Simulation summary

Q: What does transition-state theory on HSE06-D3(BJ)//r2SCAN+rVV10 give for the reaction O-[C5H13O2Si]* + Ru(EtCp)2 → O-Ru(EtCp)* + [C5H13O2Si]EtCp (Ru(EtCp)2 = bis(ethylcyclopentadienyl)ruthenium) at a full inhibitor layer of trimethoxy(propyl)silane (bound by Si(nPr)(OMe)3 + H* → SiC5H13O2* + CH4O; 2.8 per nm²) on amorphous SiO2 with 4.1 OH per nm² (1.45 nm² cell, gas at 10 Pa) (remark: not checked against measurements; from a constrained structure, not a true saddle; one patch of a glass that a learned potential made; the final products' energy is unknown; the slab has a lower form; with estimated vibrations)?
A: The log10 of the net rate per site in s⁻¹, ignoring competing reactions (150 °C) is -69.0, the log10 of the net rate per site in s⁻¹, ignoring competing reactions (250 °C) is -56.5 and the log10 of the net rate per site in s⁻¹, ignoring competing reactions (350 °C) is -47.9.